Simulation summary

W2S3Te (P-3m1), P3m1 order with 5% unlike pairs; PET-MAD-S 1.6+D3(BJ) (machine-learned potential); isotropic shear modulus μ (Hill approximation): 32.37 GPa; Young's modulus (Voigt–Reuss–Hill average): 82.06 GPa; maximum zone-centre vibrational frequency of the computational cell: 424.7 1/cm; energy measured from that of the P3m1 ordering with an unlike-pair fraction of 20%: 6.205 meV/atom; Poisson's ratio (Voigt–Reuss–Hill average): 0.267
Sc₂FeSe₄ (Fd3̄m); PBEsol; calculated Eg: 0.0 eV